Computed values

Within optB88-vdW//rev-vdW-DF2, Al(CH$_{3}$CH(CH$_{2}$)CH$_{3}$)2(acac) adsorbed on the Al/Ni-terminated NiAl(110) surface (acac: acetylacetonate) (remark: the same calculation in rev-vdW-DF2 missed its lab check) is found to have an adsorption energy (negative if bound) of -1.32 eV and a formation energy (against Al(s), CH4(g), H2O(g) and H2(g)) of 6.81 eV. Within RPBE-D3//r2SCAN+rVV10, MoOCl$_{4}$ adsorbed on an amorphous SiO$_{2}$ surface with 2.1 –OTMS and 2.1 OH per nm² (molecular adsorption, coverage 0.69 nm⁻²) (remark: not checked against measurements; one small patch, and a learned potential made the glass; the surface is metastable, as it has a lower form) is found to have an adsorption energy (negative if bound) of -0.63 eV. Within optB88-vdW//rev-vdW-DF2, the Si-terminated MoSi$_{2}$(10$\bar{1}$1) slab (hexagonal bulk structure) with SiCl$_{2}$I$_{2}$ adsorbed (remark: the same calculation in rev-vdW-DF2 missed its lab check) is found to have an adsorption energy (negative if bound) of -0.77 eV and a formation energy (against HCl(g), SiH4(g), HI(g) and H2(g)) of -3.72 eV. Within rev-vdW-DF2, atomic O adsorbed on bare NiSi(010), in the setting Pnma, whose b is the shortest axis (areal density of adsorbates: 0.89 nm⁻²) (remark: not checked against measurements; may include a relaxation of the slab itself; the thin slab distorts; the surface is metastable, as it has a lower form; a bond of the surface opens) is found to have an adsorption energy (negative if bound) of -6.74 eV and an adsorption energy (against half a free O2 molecule) of -3.65 eV. Within r2SCAN+rVV10//rev-vdW-DF2, CH$_{3}$C(CH$_{2}$)NC(CH$_{3}$)NC(CH$_{3}$)CH$_{3}$ adsorbate on Ni-terminated δ-Ni$_{2}$Si(100) (lattice axes b < a < c) (remark: the same calculation in rev-vdW-DF2 missed its lab check) is found to have an adsorption energy (negative if bound) of -3.35 eV and a formation energy (against CH4(g), NH3(g) and H2(g)) of 7.01 eV. Within rev-vdW-DF2//r2SCAN+rVV10, NH$_{2}$/Ge(100)-(2×1) with OH and H on opposite ends of each dimer and every OH on the same side of the row (molecular adsorption, coverage 0.78 nm⁻²) (remark: not checked against measurements; at best metastable, as a reacted form is lower in r2SCAN+rVV10; a bond of the surface opens) is found to have an adsorption energy (negative if bound) of -1.76 eV. the SiH$_{4}$/Si(100) adsorption system, bare p(2×2) substrate with buckled dimers (molecular adsorption, coverage 0.85 nm⁻²) was studied in rev-vdW-DF2//r2SCAN+rVV10 (remark: the same calculation in r2SCAN+rVV10 missed its lab check; at best metastable, as a reacted form is lower in r2SCAN+rVV10), where its adsorption energy (negative if bound) equals -0.39 eV. 3-hexyne adsorbed on amorphous HfO2 with 6.7 OH per nm² (molecular adsorption, coverage 0.84 nm⁻²) was studied in HSE06-D3//r2SCAN+rVV10 (remark: not checked against measurements; one small patch, and a learned potential made the glass), where its adsorption energy (negative if bound) equals -1.10 eV. Within ωB97M-V//r2SCAN+rVV10, adsorbed NH$_{3}$ on β-Si$_{3}$N$_{4}$(0001) with surface Si–H and NH densities of 6.0 and 6.0 nm⁻² (molecular adsorption, coverage 0.67 nm⁻²) (remark: not checked against measurements) is found to have an adsorption energy (negative if bound) of -0.36 eV. Within rev-vdW-DF2//r2SCAN+rVV10, RuO$_{4}$/fluorinated w-ZnO(10$\bar{1}$0) (11.9 F nm⁻²) (molecular adsorption, coverage 0.75 nm⁻²) (remark: not checked against measurements; the surface is metastable, as it has a lower form) is found to have an adsorption energy (negative if bound) of -0.22 eV. H$_{2}$ over hydroxylated h-La$_{2}$O$_{3}$(0001) (hexagonal, 10.0 OH per nm²) (molecular adsorption, coverage 0.83 nm⁻²) was studied in RPBE-D3//r2SCAN+rVV10 (remark: not checked against measurements; one of several forms of this termination; the surface is metastable, as it has a lower form), where its adsorption energy (negative if bound) equals -0.13 eV. Within HSE06-D3//r2SCAN+rVV10, SiF$_{4}$ on unpassivated InP(110) (molecular adsorption, coverage 0.68 nm⁻²) (remark: the same calculation in r2SCAN+rVV10 missed its lab check) is found to have an adsorption energy (negative if bound) of -0.47 eV. Hacac adsorbed on Al-terminated RuAl(100) (Hacac: acetylacetone (enol)) was studied in r2SCAN+rVV10//rev-vdW-DF2 (remark: the same calculation in rev-vdW-DF2 missed its lab check; some starts fell apart, so it may be short-lived), where its adsorption energy (negative if bound) equals -2.64 eV and its formation energy (against CH4(g), H2O(g) and H2(g)) equals 3.38 eV. ZrCp(NMe2)3 adsorbed on bare TiN(100) (molecular adsorption, coverage 0.86 nm⁻²) was studied in rev-vdW-DF2 (remark: the same calculation in r2SCAN+rVV10 missed its lab check), where its adsorption energy (negative if bound) equals -1.94 eV. Within HSE06-D3//r2SCAN+rVV10, atomic O adsorbed on Si0.5Ge0.5(100)-(2×1), with one Cl on each dimer atom (areal density of adsorbates: 0.82 nm⁻²) (remark: not checked against measurements; one random arrangement of the alloy; a bond of the surface opens) is found to have an adsorption energy (negative if bound) of -6.28 eV and an adsorption energy (against half a free O2 molecule) of -3.57 eV. HI on the (111) surface of rhodium was studied in optB88-vdW//rev-vdW-DF2 (remark: the same calculation in rev-vdW-DF2 missed its lab check; some starts fell apart, so it may be short-lived), where its adsorption energy (negative if bound) equals -0.77 eV.